Calculated properties

Q: What does G0W0@ωB97X-D3(BJ)//ωB97X-D3(BJ) give for gaseous WF6(NMe3) (name: hexafluoro(trimethylamine)tungsten) (remark: not checked against measurements)?
A: The ionisation energy of occupied level 19, counted from the highest, degenerate levels grouped is 24.0 eV, the ionisation energy of occupied level 20, counted from the highest, degenerate levels grouped is 30.0 eV, the ionisation energy of occupied level 21, counted from the highest, degenerate levels grouped is 35.9 eV and the ionisation energy of occupied level 22, counted from the highest, degenerate levels grouped is 36.8 eV.

Q: What does G0W0@ωB97X-D3(BJ)//ωB97X-D3(BJ) give for gaseous V(SiMe3)Cl3 (name: trichloro(trimethylsilyl)vanadium) (remark: not checked against measurements)?
A: The ionisation energy of occupied level 19, counted from the highest, degenerate levels grouped is 24.4 eV and the ionisation energy of occupied level 20, counted from the highest, degenerate levels grouped is 24.9 eV.

Task: estimate the G0W0@ωB97X-D3(BJ)//ωB97X-D3(BJ) result for gaseous GaCl(OiPr) (name: chloro(isopropoxo)gallium) (remark: not checked against measurements).
Answer: ionisation energy of occupied level 19, counted from the highest, degenerate levels grouped 22.8 eV, ionisation energy of occupied level 20, counted from the highest, degenerate levels grouped 24.5 eV, ionisation energy of occupied level 21, counted from the highest, degenerate levels grouped 24.5 eV, ionisation energy of occupied level 22, counted from the highest, degenerate levels grouped 24.7 eV, ionisation energy of occupied level 23, counted from the highest, degenerate levels grouped 26.9 eV and ionisation energy of occupied level 24, counted from the highest, degenerate levels grouped 26.9 eV

Task: estimate the G0W0@ωB97X-D3(BJ)//ωB97X-D3(BJ) result for gaseous SiMe2(NEt2) (name: (diethylamido)dimethylsilicon) (remark: not checked against measurements).
Answer: ionisation energy of occupied level 19, counted from the highest, degenerate levels grouped 22.0 eV, ionisation energy of occupied level 20, counted from the highest, degenerate levels grouped 22.5 eV, ionisation energy of occupied level 21, counted from the highest, degenerate levels grouped 23.0 eV, ionisation energy of occupied level 22, counted from the highest, degenerate levels grouped 24.3 eV and ionisation energy of occupied level 23, counted from the highest, degenerate levels grouped 27.6 eV

Q: What does G0W0@ωB97X-D3(BJ)//ωB97X-D3(BJ) give for gaseous Ir(thd) (name: (2,2,6,6-tetramethyl-3,5-heptanedionato)iridium) (remark: not checked against measurements)?
A: The ionisation energy of occupied level 19, counted from the highest, degenerate levels grouped is 16.8 eV, the ionisation energy of occupied level 20, counted from the highest, degenerate levels grouped is 17.7 eV, the ionisation energy of occupied level 21, counted from the highest, degenerate levels grouped is 17.7 eV, the ionisation energy of occupied level 22, counted from the highest, degenerate levels grouped is 19.6 eV, the ionisation energy of occupied level 23, counted from the highest, degenerate levels grouped is 21.0 eV and the ionisation energy of occupied level 24, counted from the highest, degenerate levels grouped is 22.4 eV.

Task: estimate the G0W0@ωB97X-D3(BJ)//ωB97X-D3(BJ) result for gaseous Mo(CO)2(PF3) (name: dicarbonyl(trifluorophosphine)molybdenum) (remark: not checked against measurements).
Answer: ionisation energy of occupied level 19, counted from the highest, degenerate levels grouped 39.1 eV